Simulation summary

Compound  Space group  Case  Method  Remark  Result  expt.
Ni4PdTi  F-43m  point defect Fe_Pd, on 1 of 4 sublattice sites  AM05  -  N(E) within ~0.4 eV of EF 1.132 states/eV per atom; spin polarization near the Fermi level -22.38 %; M_tot per cell 5.437 μB; highest spin magnetic moment among all atomic sites 3.022 μB  -
Bi2Pt7CaP2  I4/mmm  point defect Co_Pt (12-fold site), on 1 of 14 sublattice sites  HSEsol  -  N(E) within ~0.4 eV of EF 0.295 states/eV per atom; spin polarization near the Fermi level -2.75 %; M_tot per cell 1.919 μB; highest spin magnetic moment among all atomic sites 1.921 μB  -
CuTa4Te4Se4  F-43m  neutral point defect Se_Te, 52 atoms/cell  optB86b-vdW  -  N(E) within ~0.4 eV of EF 0.699 states/eV per atom  -
AlPt2TiSr  I-4m2  point defect Sn_Al, on 1 of 5 sublattice sites  DFT (LDA)  -  N(E) within ~0.4 eV of EF 0.899 states/eV per atom  -
Pd13Te3  Fd-3m  P substituting for Te (site 1 of 2), 1 in 6  DFT-r2SCAN  -  N(E) within ~0.4 eV of EF 0.559 states/eV per atom  -
Al2Pd  Fm-3m  point defect In_Al, on 1 of 32 sublattice sites  DFT-PBEsol  doubtful  N(E) within ~0.4 eV of EF 0.342 states/eV per atom  -
Pd3Fe  I4/mmm  -  DFT-HSE06  -  N(E) within ~0.4 eV of EF 0.397 states/eV per atom; spin polarization near the Fermi level -49.60 %; highest spin magnetic moment among all atomic sites 3.820 μB  Pd3Fe (Cu3Au type, Pm-3m): ordered moment 3.1 μB (for Fe, atomically ordered, neutron diffraction)
InGa2N2As  P3m1  neutral In-on-As antisite, 24-atom cell  DFT-HSE06  -  N(E) within ~0.4 eV of EF 0.066 states/eV per atom  -
Fe2LaAsN  Cmcm  -  DFT-PBEsol  -  N(E) within ~0.4 eV of EF 0.738 states/eV per atom  -
6R-tantalum disulphide  -  point defect Cd_Ta (site 2 of 2), on 1 of 8 sublattice sites  TM  -  N(E) within ~0.4 eV of EF 0.451 states/eV per atom  -
SnTiSe4  P-3m1  point defect Ga_Sn, on 1 of 8 sublattice sites  rVV10  -  N(E) within ~0.4 eV of EF 0.412 states/eV per atom  -
barium silicide  P6/mmm  point defect Au_Si, x_Au = 4.17%  DFT-PBEsol  -  N(E) within ~0.4 eV of EF 0.492 states/eV per atom  -
InAuPd2  P4/mmm  neutral point defect C_i, 32 atoms/cell  DFT-HSE06  -  N(E) within ~0.4 eV of EF 0.276 states/eV per atom  -
TaVSi  Pnma  -  DFT-HSE06  -  N(E) within ~0.4 eV of EF 0.300 states/eV per atom  -
Fe4Mn3  R3  -  DFT-r2SCAN  -  N(E) within ~0.4 eV of EF 0.936 states/eV per atom; spin polarization near the Fermi level 44.14 %; highest spin magnetic moment among all atomic sites 2.554 μB  -
GaZnPu  Imma  -  TM  -  N(E) within ~0.4 eV of EF 1.352 states/eV per atom; spin polarization near the Fermi level 67.51 %; highest spin magnetic moment among all atomic sites 5.187 μB  -
GaCr2Se4  Fd-3m  -  DFT-r2SCAN  -  N(E) within ~0.4 eV of EF 0.328 states/eV per atom; spin polarization near the Fermi level 67.59 %; highest spin magnetic moment among all atomic sites 3.326 μB  -
Ni9Fe2Ta  P4/mmm  neutral point defect v_Fe, 48 atoms/cell  DFT-PBEsol  -  N(E) within ~0.4 eV of EF 0.751 states/eV per atom; spin polarization near the Fermi level -34.76 %; M_tot per cell 34.48 μB; highest spin magnetic moment among all atomic sites 3.004 μB  -
Ti3Zr5N8  P2/m  neutral point defect H_i, 32 atoms/cell  MGGAC  -  N(E) within ~0.4 eV of EF 0.359 states/eV per atom  -
In5AgY  P4/mmm  point defect Al_In (12-fold site), x_Al = 3.33%  DFT-HSE06  -  N(E) within ~0.4 eV of EF 0.355 states/eV per atom  -
Nb4TaSe2S2  C2/m  -  AM05  -  N(E) within ~0.4 eV of EF 0.533 states/eV per atom  -
Al2Co8NbTa  P3m1  neutral point defect v_Al (next to 3 Al, 12 Co and 1 Ta), 36 atoms/cell  DFT-PBEsol  -  N(E) within ~0.4 eV of EF 1.255 states/eV per atom; spin polarization near the Fermi level -12.91 %; M_tot per cell 10.56 μB; highest spin magnetic moment among all atomic sites 0.941 μB  -
In2Ag3La  P6_3/mmc  -  vdW-DF3-opt1  -  N(E) within ~0.4 eV of EF 0.402 states/eV per atom  -
In3AsSb2  Cm  neutral point defect As_Sb (next to 5 In and 1 Sb), 24 atoms/cell  vdW-DF2  -  N(E) within ~0.4 eV of EF 0.369 states/eV per atom  -
TiPt3Si3Ge  Pm  neutral Si vacancy (next to 5 Pt, 2 Si and 1 Ti), 32-atom cell  r²SCAN+SOC  -  N(E) within ~0.4 eV of EF 0.407 states/eV per atom  -
BiInAu2Sn  P3m1  -  vdW-DF3-opt2  -  N(E) within ~0.4 eV of EF 0.424 states/eV per atom  -
InHf3N  Cmcm  point defect Sn_In, on 1 of 6 sublattice sites  DFT-r2SCAN  -  N(E) within ~0.4 eV of EF 0.452 states/eV per atom  -
CoPt3  Pm-3m  Ge substituting for Pt, 1 in 24  DFT-HSE06  -  N(E) within ~0.4 eV of EF 0.491 states/eV per atom; spin polarization near the Fermi level -1.48 %; M_tot per cell 24.25 μB; highest spin magnetic moment among all atomic sites 2.531 μB  -
ZnAuZr2  P4/mmm  -  DFT-r2SCAN  -  N(E) within ~0.4 eV of EF 0.905 states/eV per atom  -
InPd4La2Si3  P-4m2  neutral point defect v_La, 30 atoms/cell  r²SCAN+SOC  -  N(E) within ~0.4 eV of EF 0.517 states/eV per atom  -
AgCu6In  P-6m2  neutral H interstitial, 24-atom cell  BEEF-vdW  -  N(E) within ~0.4 eV of EF 0.247 states/eV per atom  -
Nb4Ta3CN6  I4mm  -  MS-PBEl  -  N(E) within ~0.4 eV of EF 0.406 states/eV per atom  -